DFT results

Formula & Space group & System & Theory & Remark & Density of states within about 0.4 eV of the Fermi energy [states/eV per atom] \\
\hline
Zr3In & P6_3/mmc & neutral antisite indium on the zirconium sublattice (site 2 of 2), 32-atom cell & HISS & doubtful: the average over energy may be far from the value at the Fermi level itself, and can even change the other way & 0.685 \\